1. an O vacancy with added H near the interface of amorphous HfO2 on amorphous Al2O3, 0.9 Å into the amorphous Al2O3 from interface 1: r2SCAN (remark: one site in one model; a metastable level in HSE06; the glass itself may hold the carrier; the passivant doesn't stay bonded at the defect; includes a wider rearrangement of the stack; its depth differs with its charge; the same calculation in HSE06 missed its lab check) Fermi level above the amorphous HfO2 VBM at which charge states +2 and +1 have equal formation energy 0.18 eV
2. a-In-Ga-O (cation ratio In:Ga = 1:5), In atom (bonded to 6 O at 2.04 to 2.44 Å), defect-free, quenched sample 7: LAK on r²SCAN geometries (remark: such values missed their lab check, which had only other elements; a learned potential made the glass) C_Q (e²qQ/h) of ¹¹⁵In -279 MHz